First-principles data

Ge5Te2 (P-3m1, #164)
functional: r2SCAN+rVV10, with faces that a learned potential relaxed and DFT didn't
formation energy of a 5 nm particle, from slabs that a learned potential relaxed and DFT didn't: 0.158 eV per atom

KGaSi2Te6 (I4/mcm, #140)
functional: PBEsol, with faces that a learned potential relaxed and DFT didn't
formation energy of a 5 nm particle, from slabs that a learned potential relaxed and DFT didn't: -0.196 eV per atom